1. a Si vacancy near the interface of SiO2 on 4H-SiC(11-20), 0.7 Å into the 4H-SiC from interface 1, at a site bonded to 3 C + 1 O: HISS (remark: one site in one model; one charge is only metastable; not converged with the cell's size; the same calculation in HSE06 missed its lab check) transition level above valence band of 4H-SiC (-3/-4) 4.81 eV
2. hydrogenated amorphous silicon, with 10% H (modelled as H12Si108), reaction Si-H + NH3 → Si-NH2 + H2 of one molecule with one Si-H bond, at one 1.5 Å bond picked for a low transition state, with the attacked Si bonded to H at 1.50, Si at 2.32, Si at 2.36 and Si at 2.37 Å, and the leaving H to 1 Si: r2SCAN+rVV10 (remark: a learned potential made the glass; the highest of 2 saddles) calculated gap of the cell at Γ (at the transition state) 1.01 eV
3. AlH3(N(CH3)3) adsorbed on Al-terminated D023-ZrAl3(110): optB88-vdW//rev-vdW-DF2 (remark: the same calculation in rev-vdW-DF2 missed its lab check; some starts fell apart, so it may be short-lived) adsorption energy (negative if bound) -1.66 eV, formation energy (against Al(s), CH4(g), NH3(g) and H2(g)) 0.73 eV
4. the gas-phase ligand exchange HfI4 + Ga(CH3)3 → Hf(CH3)I3 + Ga(CH3)2I: PBE0-D3(BJ)//ωB97X-D3(BJ) (remark: not checked against measurements) reaction enthalpy at 298 K 14.2 kJ/mol
5. amorphous indium gallium zinc oxide with an atomic ratio of In:Ga:Zn = 1:2:1, Ga atom (bonded to 4 O; 3.85 Å from the defect) at an O vacancy with two H 2.2 and 4.7 Å away (charge +2; as one H on metal and a hydroxyl; the missing O was bonded to 2 In, 1 Ga and 1 Zn; the metals nearest to the vacant site are Zn at 2.0 Å, Ga at 2.1 Å, In at 2.5 Å, In at 2.9 Å and Ga at 3.2 Å): r2SCAN (remark: such values missed their lab check; a learned potential made the glass; the sign means little, as η is near 1) quadrupole coupling C_Q of ⁷¹Ga 17.6 MHz, field-gradient asymmetry η 0.90
6. BAs (F-43m), in uniaxial strain normal to (100), lateral lattice held: r2SCAN longitudinal modulus (at small strain) 287 GPa
7. hexagonal niobium nitride (NbN) (P-6m2, no. 187), vacancy-mediated Y diffusion, occupying the Nb lattice site, associated with a missing Nb atom: PBEsol on r2SCAN geometries (remark: the same calculation in r2SCAN missed its lab check) activation energy of diffusion at a fixed vacancy concentration 2.44 eV
8. β-Si3N4(0001) functionalized with NH2 at 6.0/nm² and NH at 6.0/nm², band of the bend of NH bonded to two Si (mixed with the antisymmetric Si-N stretch of NH bonded to two Si; the 2nd highest in wavenumber of 3 such; one mode per cell) at the reacting site after the step N-H* + B2H6 → N-B2H5* + H2, computational cell 1.5 nm² in area: PBEsol (remark: not checked against measurements; the product may have lower forms) infrared intensity (per cell, field normal to the surface) 13 km/mol
9. m-hafnium oxide, substitutional Tc on the Hf site, charge 0, spin 3/2, about C1 symmetry, nucleus: O with 3 Hf at 2.07 to 2.13 Å, 2.71 Å from the atom with the most spin: r2SCAN on HSE06 geometries (remark: in a test radical the isotropic part was over 25% off the all-electron value) isotropic ¹⁷O hyperfine coupling a -7.98 MHz, axial ¹⁷O hyperfine coupling b (A∥ = a + 2b) -2.24 MHz
10. diamond cubic silicon, complex formed by a substitutional Te impurity and a substitutional Te impurity, total spin moment of 0 μB in the +2 charge state and 1 μB in the +1 charge state: HISS (remark: it has rearranged away from the named sites; such values missed their lab check) emission width at 0 K (electron capture at charge +2) 0.05 eV, emission width at 0 K (hole capture at charge +1) 0.06 eV
11. gaseous InH3(SMe2), name: (dimethyl sulfide)trihydridoindium: G0W0@ωB97X-D3(BJ)//ωB97X-D3(BJ) binding energy of occupied level 1 (counted from the highest, with levels of like energy grouped) 9.8 eV
12. HfO2/SiO2 on Si(001), O atom (bonded to 4 Hf at 2.10 to 2.50 Å; 5.2 Å from the defect's centre; 3.1 Å into the amorphous HfO2 from the SiO2/HfO2 interface nearest the channel's upper face) at an O vacancy (charge 0; 4.5 Å into the amorphous HfO2 from the SiO2/HfO2 interface nearest the channel's upper face) in a stack: r2SCAN ΔSCF on HSE06 geometries (remark: atoms' shifts narrowly missed their lab check; one small model of the interface; a final state kept from drawing electrons into an empty level; includes this model's interface dipole) core-level O 1s binding-energy shift (relative to the mean line inside the amorphous SiO2 on the channel's upper face without the defect) -1.72 eV